Compound  Functional  Remark  Length of the Bi-Cl bond to the dissociating ligand before dissociation [Å]  Total Wiberg-Mayer bond order to the leaving ligand  Inverse compliance constant of the breaking bond [N/m]  q$_{Bader}$(leaving ligand) in the reactant [e]  Electronic dissociation energy with fragments kept at their geometries in the reactant [kJ mol⁻¹]
the gas-phase reaction BiCl → Bi + Cl  PBE0-D3(BJ)  spin-orbit coupling is treated only roughly  2.432  0.98  202  -0.54  303